GGA-PBE gives the (1 0 0) face of orthorhombic PbSSnTe (Pmmn, orthorhombic) (4.4 Å slab) a surface energy γ of 0.14 J/m^2.

GGA-PBE predicts that the (1 0 0) face of tetragonal BaFLiTe (P4/nmm, tetragonal) (6.7 Å slab) (remark: doubtful: it includes the strain energy of another functional's geometry) has a surface energy γ of 0.56 J/m^2.

LDA gives the (11-20) face of trigonal FeNiPt (P3m1, trigonal) (4.0 Å slab) (remark: doubtful: it includes the strain energy of another functional's geometry) a surface energy γ of 2.90 J/m^2.

EAM (force field) gives the (1 0 0) face of monoclinic Co5Fe2 (C2/m, monoclinic) (12.2 Å slab) a surface energy γ of 1.98 J/m^2.

GGA-PBE gives the (0 0 1) face of orthorhombic HfN5Ti2V2 (Immm, orthorhombic) (22.4 Å slab) (remark: doubtful: it includes the strain energy of another functional's geometry) a surface energy γ of 2.57 J/m^2.

r2SCAN+D3(BJ) predicts that the (100) surface of Al3P2As (I-4m2) (3.9 Å film) (remark: doubtful: it includes the strain energy of another functional's geometry) has a surface energy γ of 0.89 J/m^2.

PET-OMat-S (machine-learned potential) gives the (1 1 0) face of L10 FeNi (3.6 Å slab) a surface energy γ of 2.45 J/m^2.

r2SCAN+D3(BJ) predicts that the (11-20) face of 2H-CuO2Sc (P6_3/mmc, hexagonal) (4.9 Å slab) has a surface energy γ of 1.50 J/m^2.

MACE-MPA-0 (machine-learned potential) predicts that the (1 0 0) face of tetragonal DyMn2Si2 (I4/mmm, tetragonal) (3.9 Å slab) has a surface energy γ of 1.87 J/m^2.

Tersoff (force field) gives the (1 0 0) face of α-cristobalite silicon(IV) oxide (10.2 Å slab) a surface energy γ of 1.98 J/m^2. Measurements on SiO2 (phase not stated) find a mean surface energy of 0.287 J/m².

GGA-PBE gives the (0 1 0) face of orthorhombic ordered NiGe0.5Si0.5 (Pmc2_1, orthorhombic) (5.7 Å slab) a surface energy γ of 1.88 J/m^2.

GGA-PBEsol predicts that the (100) surface of GaAl2Sb3 (Imm2) (6.5 Å film) has a surface energy γ of 0.63 J/m^2.